Within r2SCAN, a v_Mg× center in MgVO2 in P2/c is found to have a change of the net moment by a vacancy of 0.02 μB.

A V_Si× center in Lu8Si8O27 in P1 was studied in r2SCAN, where its change of the net moment by a vacancy equals 0.00 μB.

Within r2SCAN, a V_Al× center in TaPtAl in F-43m is found to have a change of the net moment by a vacancy of 2.7 μB.

Within r2SCAN, a V_Se× center in PdPtSe2 in P4_2/m is found to have a change of the net moment by a vacancy of 0.00 μB.

Within r2SCAN, a V_O× center in TlSc3O6 in Ia-3 is found to have a change of the net moment by a vacancy of 0.00 μB.

Within r2SCAN, a neutral O vacancy in Bi5Ir2O12 in C2/m is found to have a change of the net moment by a vacancy of 0.53 μB.

A V_Co× center in Ta2CoIr3 in I4_1md was studied in r2SCAN, where its change of the net moment by a vacancy equals 1.24 μB.

A neutral Ni vacancy in W3Ni4Pt2 in P21/m was studied in r2SCAN, where its change of the net moment by a vacancy equals 0.00 μB.

Within r2SCAN, a V_N× center in Nb2BN in Cmcm is found to have a change of the net moment by a vacancy of 0.00 μB.

Within r2SCAN, a V_Ga× center in LiRh3Ga2 in Cmmm is found to have a change of the net moment by a vacancy of 0.00 μB.

A V_O× center in K24Ir8O33 in Amm2 was studied in r2SCAN, where its change of the net moment by a vacancy equals 0.00 μB.

Within r2SCAN+U, a v_V× center in Al2VO4 in P-4m2 is found to have a change of the net moment by a vacancy of 1.01 μB.

A neutral N vacancy in Ti5MoN6 in P4/mmm was studied in r2SCAN, where its change of the net moment by a vacancy equals 0.00 μB.

Within r2SCAN, a V_O× center in LaSc2O4 in C2/m is found to have a change of the net moment by a vacancy of 1.51 μB.

Within r2SCAN, a neutral O vacancy in Cu3Nb4O12 in Im-3 is found to have a change of the net moment by a vacancy of -2 μB.

A neutral Ni vacancy in Mo2NiPt3 in Pmmn was studied in r2SCAN, where its change of the net moment by a vacancy equals 0.00 μB.